## Cd5MgSe4Te2 in P3m1, +1.6% uniaxial strain along [11-20], other dimensions held
HSE06 results
calculated E_g^dir: 1.025 eV
strain energy: 1.368 meV/atom
stress along the uniaxial loading direction (positive for tension): 1.057 GPa

## lead manganese zinc fluoride PbMnZnF₆ in P312
rSCAN results
magnetic moment: 0.6 μB/atom

## SbInO₃ in Pnma
PBEsol results
ΔH_f: -1.5 eV atom⁻¹

## Mn-Ni-Ga compound MnNi₂Ga in P4/mmm
LDA results
magnetic moment: 1.0 μB/atom
experiment: MnNi2Ga (Fm-3m): saturation moment per atom 1.05 μB

## GaAlPSb in P3m1, +2.25% shear strain between [0001] and [11-20]
r²SCAN results
strain energy: 1.222 meV/atom
shear component of the stress tensor: 0.705 GPa

## tin mercury selenide Sn₄HgSe₅ in I4/mmm
PET-OMat-S (machine-learned potential) results
bulk modulus B: 45 GPa

## Cd-Ag compound CdAg₃ in C2/m
PET-OMAD-S (machine-learned potential) results
V/N: 17 A^3/atom

## copper mercury gallium sulfide Cu₂HgGa₂S₅ in Cm
r²SCAN results
direction-averaged hole mass m_h (harmonic mean): 0.349 m₀

## cobalt gallium carbide Co₅GaC₂ in Immm, +1% biaxial strain in the (001) plane
r²SCAN results
remark: doubtful: it relaxed to a cell whose proportions differ from the given one's by over 8%
magnetic moment: 0.0 μB/atom

## zirconium titanium platinum silicide ZrTi₂Pt₃Si₃ in P3m1, +2% biaxial strain in the (0001) plane, other dimensions held
M08-SO results
calculated band gap: 3.5 eV

## Fe-Co-Cd compound FeCo₂Cd in P4/mmm
PBEsol results
density of states within about 0.2 eV of the Fermi energy: 0.937 states/eV per atom
average v_F: 2.329 10⁵ m/s
spin polarisation in the vicinity of the Fermi level: -74.31 %
largest local spin magnetic moment μ_spin: 2.778 μB
magnetocrystalline anisotropy energy (positive for an easy axis): -0.188 meV/atom
MAE per unit volume (positive for easy-axis anisotropy): -2.364 MJ/m³

## chromium boride Cr₂B₃ in Cmcm, +0.5% uniaxial strain along [010]
BEEF-vdW results
density of states within about 0.2 eV of the Fermi energy: 0.664 states/eV per atom
strain energy: 0.255 meV/atom
stress along the uniaxial loading direction (positive for tension): 2.594 GPa

## ordered Hf₀.₁₂₅Ti₀.₈₇₅O₂ in P1, -1% uniaxial strain along [001]
HSE06 results
calculated band gap: 3.9 eV

## Ta-Cr-Ir-Ni compound TaCrIrNi in Pmmm
HSE03 results
calculated band gap: 0.0 eV

## zirconium titanium tantalum nitride Zr₄TiTaN₆ in Amm2, -2% biaxial strain in the (100) plane
r²SCAN results
lattice parameter a: 5.501 angstrom
lattice constant b: 3.048 angstrom
c lattice constant: 15.84 angstrom
density: 8.478 g/cm³
average nearest-neighbor distance: 2.203 angstrom
minimum first-shell distance around Ti: 2.177 angstrom

## Y-Ru-Cd compound YRu₂Cd₃ in P6/mmm, at 10 GPa
PBEsol results
density of states within about 0.2 eV of the Fermi energy: 0.895 states/eV per atom

## ordered Nb₀.₅Ta₀.₅Co₅ in P312, at 1.5 GPa
TM results
magnetic moment: 1.0 μB/atom

## AlZn₂NS₂ in Cmc2₁
evGW0@PBEsol results
calculated band gap: 3.8 eV

## ordered BiInTe₁.₅S₁.₅ in Pm
LDA results
remark: doubtful: it includes the strain energy of another functional's geometry
ΔH_f: -0.3 eV atom⁻¹

## Ti-Fe-Al compound TiFe₃Al₂ in P4/mmm, -2.4% biaxial strain in the (001) plane
MN15-L results
remark: doubtful
density of states within about 0.2 eV of the Fermi energy: 0.926 states/eV per atom
spin polarisation in the vicinity of the Fermi level: -69.59 %
largest local spin magnetic moment μ_spin: 2.524 μB

## ScAl5As5Se in P1
LDA results
density of states within about 0.4 eV of the Fermi energy: 0.217 states/eV per atom

## Ni-W compound NiW₈ in I4/mmm
EAM (force field) results
C44: 148.9 GPa
Poisson's ratio (Voigt–Reuss–Hill average): 0.278
isotropic aggregate V_P: 5.013 km/s
S-wave velocity of the polycrystalline material: 2.779 km/s
Debye temperature from elastic constants: 369.4 K

## AgCu8 in P-31m
r²SCAN results
V/N: 12 A^3/atom

## TiTa₃C₂Si₂ in P3m1
r2SCAN+SOC results
ΔH_f: -0.7 eV atom⁻¹

## Co-Pd-Pt-Ni compound Co₄Pd₅PtNi₂ in P1, P1 order with 25% unlike pairs
PBEsol results
V/N: 13 A^3/atom

## Ga₃Al₃S₆TeSe₂ in Cm
TASK results
CBM effective mass: 0.44 m₀

## strontium phosphide SrP in C2/m
LDA results
remark: doubtful: it includes the strain energy of another functional's geometry
ΔH_f: -0.9 eV atom⁻¹

## vacancy-ordered double perovskite SnCs₂Br₆
PET-MAD-S 1.6 (machine-learned potential) results
V/N: 36 A^3/atom

## Ga₄InP₂N₂Sb in Cm, at 7.5 GPa
rSCAN results
density of states within about 0.2 eV of the Fermi energy: 0.101 states/eV per atom

## Nb-Ru-Co compound Nb₂RuCo₃ in R3̄m
r²SCAN results
V/N: 13 A^3/atom

## Co-Ga-Al-In compound Co₃GaAl₂In in C2/m, -4.5% biaxial strain in the (001) plane
PET-OMat-S (machine-learned potential) results
strain energy: 57.95 meV/atom
average in-plane stress (tensile positive): -16.06 GPa

## cubic VBaO₃, -3% uniaxial strain along [111]
LDA results
remark: doubtful
largest local spin magnetic moment μ_spin: 0.000 μB